## AgCuVSO3 (P1)
DFT (LDA) results
average DOS within approximately ±0.2 eV of the Fermi level: 0.428 states/eV per atom

## Ag3Au2Zn (P4/mmm)
LAK results
average DOS within approximately ±0.2 eV of the Fermi level: 0.262 states/eV per atom

## Ag₂AuCu (P4/mmm, tetragonal)
DFT-HSE06 results
average DOS within approximately ±0.2 eV of the Fermi level: 0.219 states/eV per atom
average electron speed at the Fermi level: 12.47 10⁵ m/s

## Pt2CdGa (P4/mmm)
HISS+SOC results
average DOS within approximately ±0.2 eV of the Fermi level: 0.199 states/eV per atom
average electron speed at the Fermi level: 9.901 10⁵ m/s

## HfTi₂S₂Se₄ (P3m1, trigonal)
SCAN+rVV10 results
average DOS within approximately ±0.2 eV of the Fermi level: 0.142 states/eV per atom

## GeSi₅C₂ (Pmm2, orthorhombic)
DFT-r2SCAN results
remark: doubtful: the average over energy may be far from the value at the Fermi level itself, and can even change the other way
average DOS within approximately ±0.2 eV of the Fermi level: 0.046 states/eV per atom

## SrAl₄ (I4/mmm, tetragonal), using the SrMg₄ cell parameters
DFT-PBEsol results
average DOS within approximately ±0.2 eV of the Fermi level: 0.566 states/eV per atom
orientationally averaged unscreened plasma frequency: 5.697 eV
basal-plane Drude plasma energy ħω_p: 5.202 eV
Drude plasma energy ħω_p along the c axis: 6.577 eV
direction-averaged ρλ: 12.73 10⁻¹⁶ Ω m²
basal-plane ρλ: 15.57 10⁻¹⁶ Ω m²

## HfN (P6₃/mmc, hexagonal), using the NbN cell parameters
DFT-r2SCAN results
average DOS within approximately ±0.2 eV of the Fermi level: 0.296 states/eV per atom
average electron speed at the Fermi level: 5.579 10⁵ m/s

## La₄RuZn (Cmmm, orthorhombic)
DFT-r2SCAN results
average DOS within approximately ±0.2 eV of the Fermi level: 1.373 states/eV per atom
orientationally averaged unscreened plasma frequency: 2.574 eV
direction-averaged ρλ: 19.88 10⁻¹⁶ Ω m²

## MnPt5 (Cmmm)
DFT-HSE06 results
average DOS within approximately ±0.2 eV of the Fermi level: 0.458 states/eV per atom
spin polarization near EF: 14.32 %
GH: 94.07 GPa
Hill-averaged Young's modulus: 248.8 GPa
largest atomic spin magnetic moment: 4.357 μB
isotropic Poisson ratio (VRH): 0.322

## Mg3Rh2Cu (Cmmm)
DFT-HSE06 results
average DOS within approximately ±0.2 eV of the Fermi level: 0.174 states/eV per atom
GH: 57.62 GPa
Hill-averaged Young's modulus: 146.4 GPa
isotropic Poisson ratio (VRH): 0.270
aggregate compressional wave velocity VP: 5.358 km/s
aggregate shear-wave velocity VS: 3.007 km/s

## WRu5 (P-62m)
DFT-HSE06 results
average DOS within approximately ±0.2 eV of the Fermi level: 0.603 states/eV per atom
GH: 219.0 GPa
Hill-averaged Young's modulus: 545.5 GPa
elastic tensor component C11: 634.8 GPa
elastic tensor component C12: 223.0 GPa
elastic tensor component C13: 190.9 GPa